DFT results

ZrGeSi4O12 [C222, #21] | HSE03 (remark: doubtful: it includes the strain energy of another functional's geometry) | mixing energy relative to ZrSi2O6 and GeSi2O6 in the C222 structure: 8.785 meV/atom